H interstitial near the amorphous Al2O3/amorphous InGaZnO4 interface, amorphous InGaZnO4 layer, 0.5 Å away from interface 1, bonded to 1 oxygen when the charge is +1, and to 1 gallium and 1 zinc when it is -1 by HSE06 hybrid DFT (remark: one site in one model; a metastable level; this method missed its lab check; includes rebonding) => charge transition level above the a-InGaZnO4 VBM for -1 → 0, at the fixed geometry of the initial charge state 0.19 eV, energy gained by relaxing the defect in charge state 0 from the geometry of charge state -1 1.66 eV, mass-weighted atomic displacement on charge capture or emission, ΔQ (0/-1) 10.0 amu^½ Å
O vacancy near the amorphous SiO2/amorphous InGaZnO4 interface (model 2), a-SiO2 side, 3.0 Å from interface 2, site with 2 Si nearest neighbors by HSE06 hybrid DFT (remark: one site in one model; one charge is only metastable; this method missed its lab check; includes rebonding) => charge transition level above the a-InGaZnO4 VBM for +1 → +2, at the fixed geometry of the initial charge state 0.23 eV, energy gained by relaxing the defect in charge state +2 from the geometry of charge state +1 3.43 eV, mass-weighted atomic displacement on charge capture or emission, ΔQ (+2/+1) 9.2 amu^½ Å